DFT results

Q: What does PBEsol on HSE06 geometries give for Ti at the In position complexed with N at the O position in c-diindium trioxide (charge +1, spin 1/2, on the In site with 6 O at a mean 2.19 Å, about C1 symmetry, nucleus: In with 5 O at 2.14 to 2.22 Å and 1 N at 2.21 Å, 2.21 Å from the atom with the most spin) (remark: this charge is never the stable one)?
A: The quadrupole coupling eQVzz/h of ¹¹⁵In is 114 MHz and the net spin on the atom (in its Voronoi cell) is -0.005 electrons.